Calculated properties

| Crystal | Symmetry | System | Theory | Remark | Result |
|---|---|---|---|---|---|
| gaseous Cu(CH3C(O)CHC(CH2)O)(acac) | - | acac: acetylacetonate | PBE0-D3(BJ)//ωB97X-D3(BJ) | the singlet is spin-contaminated, so the true gap may be twice this | singlet–triplet gap (ES − ET) 1.9 kJ/mol |
| amorphous In-Ga-Zn oxide (In:Ga:Zn = 3:1:2) | - | O atom (bonded to 3 In; to 3 In and 1 Zn without the defect; 2.29 Å from the defect) at an O vacancy holding two H (charge +2; as one H on metal and a hydroxyl; the missing O was bonded to 2 In and 1 Ga; nearest metals Ga at 1.8 Å, In at 2.2 Å, In at 2.4 Å, Ga at 3.4 Å and Zn at 3.5 Å) | HSE06 on r2SCAN geometries | such values missed their lab check; a learned potential made the glass | C_Q (e²qQ/h) of ¹⁷O 5.65 MHz |
| In2O3 with an amorphous structure | - | In atom (bonded to 6 O and 1 H; to 7 O without the defect; 2.03 Å from the defect) at interstitial H (charge -1; as H on metal; nearest metals In at 1.9 Å, In at 2.0 Å, In at 2.8 Å, In at 2.8 Å and In at 3.3 Å) | DFT-r2SCAN | not checked against measurements; a learned potential made the glass; usually not the lowest form at this charge; without the cell's charged background, about 0.2 eV higher per unit of positive charge; with the core hole its sign may differ | initial-state In 1s core-level shift (CLS) from the mean In binding energy in the defect-free film 0.18 eV; initial-state In 1s core-level shift (CLS) from the same atom's binding energy in the pristine structure -0.01 eV |
| one Pb atom on a free-standing trigonal-prismatic (1H) MoSe2 monolayer missing one Se atom from its upper face | - | - | HSE06+rVV10 on r2SCAN+rVV10 geometries | the same calculation in r2SCAN+rVV10 missed its lab check | Eb at the lowest-energy site, relative to the free atom (positive = bound) 3.85 eV; ETS (through-sheet penetration, free atom = 0) 2.53 eV |
| Si3N4 | - | PKA on the Si sublattice, β-Si3N4 structure, bonded to 4 N, 182-atom cell at 0 K, kicked along [0.18 -0.36 0.18 -1], 49° from pointing at a bonded neighbour, on a line that passes 0.8 Å from the Si atom 4.1 Å ahead, one trajectory after a recoil of 67.5 eV | r2SCAN molecular dynamics | - | instantaneous KE of the primary recoil (t = 36.44 fs) 0.74 eV; instantaneous KE of the primary recoil (t = 55.31 fs) 0.12 eV; instantaneous KE of the primary recoil (t = 82.74 fs) 0.07 eV; instantaneous KE of the primary recoil (t = 122.69 fs) 2.01 eV; instantaneous KE of the primary recoil (t = 184.51 fs) 0.68 eV; instantaneous KE of the primary recoil (t = 277.1 fs) 0.08 eV |
| Ru(EtCp)2 adsorbed on Ru(10-15) | - | - | rev-vdW-DF2 | this method missed its lab check | chemisorption or physisorption energy (negative if bound) -3.07 eV; formation energy (reference species: Ru(s), CH4(g), H2(g)) 11.05 eV |
| scandium replacing aluminum paired with oxygen replacing nitrogen at the 180-degree domain wall on (21-30) in wurtzite AlN | - | array of kinks spaced 2.5 cells apart on an IDB*, wall moves as the kinks move, defect of charge +1 with its members at (0.333, 0.667, 0) and (-0.333, 0.333, 0) of the non-polar parent cell, wall area 123 Å²/defect | PBEsol on r2SCAN+rVV10 geometries | not checked against measurements; uncorrected for its images' field, which can attract the wall | defect–wall interaction energy, with attraction counted as positive 0.218 eV; magnitude of ΔE between the domains on either side of the wall 0.000 eV |
| (001)-oriented SrIrO3/P4mm-PbTiO3/SrIrO3 heterostructure with SrO-terminated electrodes under short-circuit boundary conditions | - | 17 cation planes with TiO2 outermost, SrIrO3 (Pm-3m perovskite) strained to the film's in-plane cell, sharp-interface monodomain model | r2SCAN+rVV10 | this method missed its lab check; carriers spilled into the film in r2SCAN+rVV10, so barriers and fields reflect a pinned band edge, not the interface; includes any change in the interface's bonding | electron barrier change ΔΦn upon polarization switching (away from the electrode minus toward it) 1.50 eV; Φn(P away from electrode) − Φn(P toward electrode), scaled to a thick film 2.64 eV; effective interfacial screening length 0.127 angstrom |
| SnO2 (P42/mnm) heavily doped with W to 1.1×10²¹ cm⁻³ (4.17% substitution of Sn) | - | neutral dopants in a periodic supercell, undoped r2SCAN lattice parameters, without SOC | TASK on r2SCAN geometries | not checked against measurements; dopant states pin the Fermi level, so the carrier count is an estimate | calculated mean energy of the majority-spin W d level in the gap (above the valence band edge) 2.17 eV; calculated bottom of the majority-spin W d level in the gap (above the valence band edge) 2.16 eV; calculated top of the majority-spin W d level in the gap (above the valence band edge) 2.17 eV; filling of the majority-spin W d level in the gap 100 %; share on W of the majority-spin W d level in the gap 72 % |
| gaseous HfCp2F2 | - | name: bis(cyclopentadienyl)difluorohafnium | B2GP-PLYP-D3(BJ)//ωB97X-D3(BJ) | not checked against measurements | first vertical ionization energy 8.61 eV; IE_ad 8.34 eV |
| bare Al(111) | - | surface Al atom (bonded to 9 Al, and to Mo of the adsorbate; 0.2 Å below the adsorbate-free surface's top heavy atom) beside intact adsorbed MoO2Cl2, coverage 0.91 per nm² | r2SCAN ΔSCF on r2SCAN+rVV10 geometries | its lab check passed, but had no case like this; partly dissociated, with a bond stretched by over 18%; at best metastable, as a reacted form is lower | binding energy of the Al 2p3/2 photoemission line (zero at the Fermi level, calibrated using one measured line) 72.15 eV; Al 2p3/2 BE shift from the substrate signal -0.50 eV; initial-state contribution to the substrate-referenced aluminum 2p3/2 binding-energy shift -0.58 eV; final-state contribution to the Al 2p3/2 core-level shift relative to the substrate peak 0.08 eV |
| gas-phase reaction Hf(CH3O)3Cp + Si(NH2)4 → Hf(NHSi(NH2)3)(CH3O)2Cp + CH3OH | - | second reactant: a molecular model of an amino group; surface modeled: silicon nitride | ωB97X-D3(BJ) | - | r_H–O (new bond in product 2) 0.96 angstrom; H–O Mayer bond order in the second product (new bond) 0.98 |
| amorphous HfO2 and amorphous SiO2 between TiN(001) electrodes with 1.7 more O per nm² | - | added O atom (bonded to 4 Ti at 1.89 to 1.91 Å; 3.2 Å into the electrode from the electrode's outer plane against the amorphous HfO2) at interstitial O (3.2 Å into the electrode from the electrode's outer plane against the amorphous HfO2) in a stack | r2SCAN ΔSCF | atoms' shifts narrowly missed their lab check; one small model of the interface; the shift's zero is unsure by a few tenths of an eV; includes this model's interface dipole | shift in the oxygen 1s core-electron binding energy from its mean between 3 and 5.5 Å from the metal in defect-free amorphous HfO2 -0.81 eV |
| isolated Cd⁰–I⁰ atom pair | - | lowest-energy electronic solution found, classical scattering integral over the repulsive part of the pair potential, energy as ECM | scalar-relativistic MP2 | not checked against measurements; less sure, as one determinant describes the pair poorly | momentum-transport cross section for collisions at 300 eV 3.62 Å² |
| ferroelectric orthorhombic HfO2 | - | (V_Hf + V_O) complex, most stable geometry for each charge state | DFT-r2SCAN | not checked against measurements | relaxation volume in charge state -2 with the Fermi level at the valence band maximum 5.9 Å3; relaxation volume in charge state -2 with the Fermi level at the conduction band minimum 2.3 Å3; dE_f/dε_∥ ((001) biaxial strain, tension positive, charge state -2, EF = E_VBM) -7 meV/%; dE_f/dε (uniaxial stress ∥ [100], tensile ε > 0, q = -2, EF = E_VBM) 17 meV/% |
| Si(100)-(2×1), with one F on each dimer atom | - | etch step F2(g) → F (on a further Si and a further Si) + F (on a further Si), with the surface's Si-Si parted (the first reaction of F2 near the Si-O back bond of (*O)2(*SiF)SiF; O inserted in two of its back bonds), 1.18 nm² cell | r2SCAN+rVV10 | not checked against measurements | adsorption energy of the pre-reaction complex (negative if exothermic) -0.18 eV; E(product) − E(separated reactants) -6.02 eV |
| the gas-phase ion-pair formation e⁻ + PhCHO → Ph⁻ + HCO⁺ + e⁻ | - | parent molecule: benzaldehyde | B2GP-PLYP-D3(BJ)//ωB97X-D3(BJ) | not checked against measurements | 0 K thermochemical threshold energy 11.32 eV |
| α-Ga2O3 | - | C_O, 1×10²⁰ cm⁻³ defects in the +4 charge state, C displaced on relaxation into an interstitial–vacancy-like pair, without phonon–carrier scattering | r2SCAN + T-matrix and Boltzmann transport | this method missed its lab check on dopants that give free carriers; the defect's scattering is probably a little low | phonon thermal conductivity normal to the c-axis at 300 K 9.60 W/m-K; lattice contribution to the thermal conductivity in the c direction at 300 K 10.7 W/m-K |
| the reaction CH3CO* → CH3C* + O* on Rh(111) precovered with 6.0 CH3C per nm² | - | 1.01 nm² cell | harmonic transition-state theory on RPBE//rev-vdW-DF2 | - | log10 k_fwd (s⁻¹) at 200 °C -7.4; log10 k_fwd (s⁻¹) at 300 °C -3.9; log10 k_fwd (s⁻¹) at 400 °C -1.4; log10 of the reverse rate constant in s⁻¹ at 300 °C, per site at unit coverages -2.1 |
| one Cs atom on free-standing monolayer 1T-PtSe2 with one Se vacancy in the upper face | - | - | RPBE on r2SCAN+rVV10 geometries | the same calculation in r2SCAN+rVV10 missed its lab check | Eb at the lowest-energy site, relative to the free atom (positive = bound) 2.33 eV; ETS (through-sheet penetration, free atom = 0) 2.95 eV; energy of the lowest-energy site referenced to the adatom on the pristine sheet -0.79 eV; ETS for penetration vs. adatom on the pristine sheet 4.50 eV |
| N_O defect in melt-quenched amorphous InGaZnO4 (quench rate: 270 K/ps) | - | O site originally coordinated by Zn (1.93 Å) and two In (2.06, 2.13 Å), EF at the CBM, referenced to ½N2 and ½O2 | DD-PBE0 | a learned potential made the glass; not checked against measurements, and a related check on crystals missed; a single hole may be bound too weakly; one site in one model | energy of formation for charge state 0 4.65 eV |
| hydrogen-terminated Si(001)-2×1 surface, in-plane strain −3.0% (positive = tensile) | - | reaction Sn (second layer) + Si (top layer) → Sn (top layer) + Si (second layer) (direct exchange between the top two layers; the two bonded atoms swap places directly, with no adatom or vacancy to help), 2.22 nm² slab cell | r2SCAN+rVV10 | not checked against measurements | reaction energy, E(products) − E(reactants) -0.08 eV |
| amorphous phase of In-Ga-Zn-O with 1:2:1 cation stoichiometry | - | Zn atom (bonded to 4 O; 3.50 Å from the defect) at an O vacancy (charge +2; the missing O was bonded to 3 Ga; nearest metals Ga at 2.5 Å, Ga at 2.6 Å, Ga at 2.8 Å, Zn at 3.5 Å and Ga at 3.6 Å) | DFT-r2SCAN | not checked against measurements; a learned potential made the glass; includes a lasting rearrangement of the glass; without the cell's charged background, about 0.2 eV higher per unit of positive charge; with the core hole its sign may differ | initial-state Zn 1s core-level shift (CLS) from the mean Zn binding energy in the defect-free film -0.14 eV; initial-state Zn 1s core-level shift (CLS) from the same atom's binding energy in the pristine structure -0.13 eV |
| tetragonal PbTiO3 | P4mm | Ge on Ti's site | r2SCAN with HSE06 band edges | a further charge may be stable | only stable charge state 0.00 e |
| Cl-loss channel forming PtCl(CO)2⁻ in DEA to gaseous PtCl2(CO)2 | - | - | ωB97M-V//ωB97X-D3(BJ) | not checked against measurements | 0 K thermochemical threshold energy 0.34 eV |
| an O vacancy with added S near the interface of amorphous SiO2 on amorphous InGaZnO4 (model 2) | - | 1.3 Å into the amorphous InGaZnO4 from interface 2 | HISS | one site in one model; a lower structure may be missing; includes a wider rearrangement of the stack; its depth differs with its charge; not checked against measurements | Eb(S) at constant q = +2 (vs. free S atom, Eb > 0 means bound) 2.56 eV |
| gas-phase ion-pair formation e⁻ + HfCpMe3 → HfMe3⁺ + Cp⁻ + e⁻ | - | - | B2GP-PLYP-D3(BJ)//ωB97X-D3(BJ) | not checked against measurements | 0 K thermochemical threshold energy 9.23 eV |
| α-cristobalite SiO2(101) with 4.9 single silanols per nm² | - | etch step (*CH2)(*O)2SiF + H(g) → (*O)2SiHF + *CH2• (H• breaking the Si-C back bond, from the Si side; CH2 in place of one of the site's O neighbours), 1.63 nm² cell | RPBE//r2SCAN+rVV10 | r2SCAN+rVV10 missed its lab check on barriers; semilocal DFT tends to lower or remove radicals' barriers | E(TS) − E(adsorbed state) 0.84 eV; ETS − E_separated reactants 0.90 eV; backward reaction barrier 0.18 eV; overall barrier (largest rise from any state to a later one) 0.90 eV |
| amorphous Ga-Zn oxide (Ga:Zn = 5:1) | - | Ga atom (bonded to 4 O; 3.77 Å from the defect) at an O vacancy holding two H (charge +2; as one H on metal and a hydroxyl; the missing O was bonded to 3 Ga; nearest metals Ga at 1.8 Å, Ga at 1.9 Å, Ga at 2.2 Å, Ga at 3.4 Å and Ga at 3.7 Å) | HSE06 on r2SCAN geometries | such values missed their lab check; a learned potential made the glass; the sign means little, as η is near 1 | NQCC C_Q for Ga-71 24.3 MHz |
| amorphous phase of In-Ga-Zn-O with 1:3:6 cation stoichiometry | - | Zn atom (bonded to 4 O; 3.57 Å from the defect) at an O vacancy holding one H (charge +1; as H on metal; the missing O was bonded to 1 In, 1 Ga and 2 Zn; nearest metals Ga at 1.9 Å, Zn at 2.0 Å, Zn at 2.4 Å, In at 2.8 Å and Zn at 3.6 Å) | HSE06 on r2SCAN geometries | such values missed their lab check; a learned potential made the glass | QCC C_Q for Zn-67 18.1 MHz |
| diamond (C) | - | Ni_C, total spin moment of 1 μB in the +1 charge state and 2 μB in the 0 charge state | HISS | the spin is unsure; such values missed their lab check | luminescence band width at 0 K for capture of an electron by the defect with charge +1 0.22 eV; full width at half maximum of the emission band at 0 K for hole capture at charge 0 0.23 eV |
| gaseous TiF4(PMe3)⁺ | - | doublet, in loosely held pieces, cation of: tetrafluoro(trimethylphosphine)titanium | ωB97X-D3(BJ) | - | charge on the Ti atom from Hirshfeld population analysis (HPA) 0.78 e; lowest Hirshfeld partial charge on any F atom -0.26 e; highest net charge on an individual fluorine atom from Hirshfeld population analysis -0.05 e; integrated spin density on the Ti atom (Hirshfeld partitioning) 0.98; minimum F atomic spin population (Hirshfeld) 0.00; maximum Hirshfeld spin population on a single F atom 0.01 |